Calculated properties

Zr8C3N4 [C2/m] by r²SCAN, from the Fermi surface -> mean plasma frequency 3.58 eV
antiperovskite Sc3InN [Pm-3m] by r²SCAN, from the Fermi surface -> mean plasma frequency 2.96 eV
Hf4C3N [R-3m] by r²SCAN, from the Fermi surface -> mean plasma frequency 4.72 eV
AcNi2Sn2 [Fddd] by r²SCAN, from the Fermi surface -> mean plasma frequency 3.26 eV
Pr2W2C3 [C2/m] by r²SCAN, from the Fermi surface -> mean plasma frequency 2.96 eV
ZrCu3 [Pmmn] by r²SCAN, from the Fermi surface -> mean plasma frequency 4.11 eV
Ti3O [P-31c] by r²SCAN, from the Fermi surface -> mean plasma frequency 1.51 eV
Ti2Ge3 [Cmce] by r²SCAN, from the Fermi surface -> mean plasma frequency 2.43 eV